First-principles data

According to r²SCAN, the (10-10) surface plane of YAuSn (P63mc, No. 186) (16.3 Å thick) has a workfunction of 4.6 eV. At the r²SCAN level, TiNb2Al9 (C2/m, No. 12) shows an average volume per atom of 16 Å³ per atom. According to PBE+D3(BJ), sulfur-site antimony (SbS) (next to 3 Hf) in ordered Hf0.5Zr0.5S2 (P-3m1, No. 164) (1/16 substitution) has a substitution energy E_sub of 3.2 eV. At the PBEsol level, a neutral copper-on-scandium antisite (CuSc) in Cu2GaScO4 (P-3m1, No. 164) (simulation box of 32 atoms) (remark: doubtful) shows a net μ_spin per cell of 1.999 μ_B and a largest local spin magnetic moment μ_spin of 0.733 μ_B. According to PBEsol, TaTeF2 (P4/mmm, No. 123) has a D(E) averaged from about 0.4 eV below to about 0.4 eV above EF of 0.539 states/eV per atom. At the PBE level, the (100) surface plane of BiTaTe4 (Pmn21, No. 31) (5.8 Å thick) shows an electron affinity (EA) of 4.4 eV. According to r²SCAN, δ-MoN (P63mc) has a D(E) averaged from about 0.4 eV below to about 0.4 eV above EF of 0.360 states/eV per atom. According to MACE-MPA-0 (machine-learned potential), Cd substituting for Mg (site 2 of 3) in Mg3Zn5O8 (Imm2) (1 in 6) has a substitution energy E_sub of 3.4 eV.